WFe3 intermetallic (#63) by r²SCAN -> bulk modulus 199 GPa
SiTeS (I212121) by r2SCAN+rVV10 -> bulk modulus 26 GPa
Na7VO6 (sodium vanadium oxide) (#33) by r²SCAN -> bulk modulus 47 GPa
Cs2CuNbS4 (cesium copper niobium sulfide) (#44) by r²SCAN -> bulk modulus 18 GPa